Simulation summary

compound; case; method; remark; result
initially clean Si(111)-(2×2) adatom–rest-atom surface after adsorption of 11.7 H atoms per nm²; reaction H(g) → H(surface), A = 1.53 nm² per surface cell; RPBE//r²SCAN+rVV10; "r2SCAN+rVV10 missed its lab check on metals; a rebuilt layer, which a real surface needn't reach"; coverage-averaged reaction energy, 0 → this coverage -2.86 eV
initially bare Al(111), after adsorbing 3.6 O per nm²; reaction O(g) → O(surface), 0.83 nm² cell; r²SCAN+rVV10; this method missed its lab check; coverage-averaged reaction energy, 0 → this coverage -7.62 eV
N adsorbed on clean Cu(111), coverage 1.5 nm⁻²; reaction 1/2 N2(g) → N(surface), A = 0.66 nm² per surface cell; RPBE//r²SCAN+rVV10; r2SCAN+rVV10 missed its lab check; coverage-averaged reaction energy, 0 → this coverage 1.88 eV
hydroxylated monoclinic HfO2(001), with 7.6 bridging OH per nm², after replacing 3.8 OH per nm² by F; reaction OH(surface) + HF(g) → F(surface) + H2O(g), 1.05 nm² cell; HSE06//r²SCAN+rVV10; not checked against measurements; "coverage-averaged reaction energy, 0 → this coverage -0.47 eV; interval-averaged reaction energy (coverage from 1.9/nm² to the current coverage) -0.45 eV"
F-containing amorphous SiO2 (restructured, HF uptake of 1.4 molecules nm⁻²); reaction HF(g) → HF(surface, split or whole), A = 1.45 nm² per surface cell; (RPA+rSE)@PBEsol//r²SCAN+rVV10; "not checked against measurements; a rebuilt layer, which a real surface needn't reach; one patch of a glass that a learned potential made"; coverage-averaged reaction energy, 0 → this coverage -0.88 eV
AlN(0001) with 75% of the surface Al atoms terminated by NH2 and 25% by NH3, after replacement of 1.0 NH2/nm² with Br; reaction NH2(surface) + 1/2 Br2(g) → Br(surface) + 1/2 N2(g) + H2(g), A = 1.00 nm² per surface cell; RPBE//r²SCAN+rVV10; "not checked against measurements; the polar slab has an unscreened field"; coverage-averaged reaction energy, 0 → this coverage -0.45 eV
Si0.5Ge0.5(100)-(2×1), with one H on each dimer atom, after adsorbing 3.3 HCl per nm²; reaction HCl(g) → HCl(surface, split or whole), 1.23 nm² cell; (RPA+rSE)@PBEsol//r²SCAN+rVV10; "r2SCAN+rVV10 missed its lab check on metals; a rebuilt layer, which a real surface needn't reach; one random arrangement of the alloy"; coverage-averaged reaction energy, 0 → this coverage -0.88 eV
β-Si3N4(0001) with 6.0 OH and 6.0 NH per nm², after replacing 0.7 OH per nm² by Cl; reaction OH(surface) + 1/2 Cl2(g) → Cl(surface) + 1/2 O2(g) + 1/2 H2(g), 1.50 nm² cell; rev-vdW-DF2//r²SCAN+rVV10; "not checked against measurements; the starting surface has a lower form"; coverage-averaged reaction energy, 0 → this coverage 1.85 eV